When the aqueous oxidation of the Si-Si bond of Si(SiH3)F2-SiH3 (a cluster model of silicon) by Cl2 (3 further explicit waters, etchant at 1 mol/L, multistep oxidation) is calculated with ωB97M-V/SMD//B3LYP-D4 (remark: this method missed its lab check), the gas-phase electronic contribution to the activation free energy at 25 °C is 30.9 kJ mol⁻¹, the implicit solvation contribution to the free energy barrier at 25 °C is -35.5 kJ mol⁻¹, the ZPE contribution to ΔG‡ at 25 °C is 8.6 kJ mol⁻¹, the ΔH_therm contribution to ΔG‡(25 °C) is -5.7 kJ mol⁻¹ and the −TΔ‡S (25 °C) is 66.3 kJ mol⁻¹.
When a surface Ge atom (bonded to 3 Ge, and to In of the adsorbate; 0.3 Å below the adsorbate-free surface's top heavy atom) beside reacted InMe3 (split into C2H6In (on Ge) and CH3 (on Ge)) on p(2×2) asymmetric-dimer reconstruction of clean Ge(100) (coverage 0.78 per nm²) is calculated with r2SCAN ΔSCF on r2SCAN+rVV10 geometries (remark: its lab check passed, but had no case like this; a 3p hole stands in for the 3d one; other products may be lower), the Ge 3d5/2 core-level binding energy (CLBE, from the surface's pre-adsorption vacuum level, aligned to one measured peak) is 33.63 eV, the XPS chemical shift of Ge 3d5/2 from the substrate component is -0.17 eV, the initial-state contribution to the Ge 3d5/2 core-level shift relative to the substrate peak is -0.17 eV and the core-hole screening contribution to the Ge 3d5/2 BE shift relative to the substrate signal is 0.00 eV.